Within ωB97M-V//r2SCAN+rVV10, the reaction ZrI* + F* + HI(g) → ZrI2* + HF(g) at a top Zr atom (originally bonded to 6 F) on β-ZrF4 (-111) surface (1.80 nm² cell) (remark: not checked against measurements) is found to have a reaction energy for uptake of the ligand of 0.86 eV.
Within ωB97M-V//r2SCAN+rVV10, the reaction HfH* + F* + SiH4(g) → HfH2* + SiH3F(g) at a top Hf atom (originally bonded to 6 F; already out on the surface, 6.3 Å from its lattice site) on F-terminated m-HfO2(-111) (18.3 F nm⁻²) (in a rebuilt form of the surface, 1.31 nm² cell) (remark: not checked against measurements; includes a rearrangement of the surface; the surface has many rebuilt forms, and lower ones may exist; the surface is metastable, as it has a lower form) is found to have a reaction energy for uptake of the ligand of 0.79 eV.
The reaction Al* + F* + Hacnac(g) → Al(acnac)* + HF(g) (acnac = 4-iminopent-2-en-2-olate) at a top Al atom (originally bonded to 6 F) on α-AlF3(01-12) at its sixfold site (1.92 nm² cell) was studied in HSE06-D3(BJ)//r2SCAN+rVV10 (remark: not checked against measurements), where its reaction energy for uptake of the ligand equals -0.97 eV.
The reaction Ga* + F* + Ga(NMe2)3(g) → Ga(NMe2)* + GaF(NMe2)2(g) at a top Ga atom (originally bonded to 6 F) on GaF3(01-12) surface at a six-coordinate site (2.01 nm² cell) was studied in HSE06-D3(BJ)//r2SCAN+rVV10 (remark: not checked against measurements; a state may be metastable), where its reaction energy for uptake of the ligand equals -0.44 eV.
Within ωB97M-V//r2SCAN+rVV10, the reaction Co* + Cl* + Hdmae(g) → Co(dmae)* + HCl(g) (dmae = 2-dimethylaminoethoxide) at a top Co atom (originally bonded to 5 Cl) on CoCl2(10-14) (1.49 nm² cell) (remark: not checked against measurements) is found to have a reaction energy for uptake of the ligand of -0.69 eV.
The reaction Hf(OiPr)2* + F* + iPrOH(g) → Hf(OiPr)3* + HF(g) at a top Hf atom (originally bonded to 6 F) on HfF4 (100) (1.52 nm² cell) was studied in rev-vdW-DF2//r2SCAN+rVV10 (remark: not checked against measurements; a state may be metastable), where its reaction energy for uptake of the ligand equals 0.75 eV.
The reaction YH2* + F* + SiH4(g) → YH3* + SiH3F(g) at a top Y atom (originally bonded to 3 O and 3 F) on Y2O3(111) (bixbyite, Ia-3, fluorinated surface, 3.1 F/nm²) (1.94 nm² cell) was studied in ωB97M-V//r2SCAN+rVV10 (remark: not checked against measurements), where its reaction energy for uptake of the ligand equals 1.28 eV.
Within r2SCAN+rVV10, the reaction Mg(C2H5)* + F* + C2H6(g) → Mg(C2H5)2* + HF(g) at a top Mg atom (originally bonded to 5 F) on MgF2 (110) (1.58 nm² cell) (remark: not checked against measurements) is found to have a reaction energy for uptake of the ligand of 3.85 eV.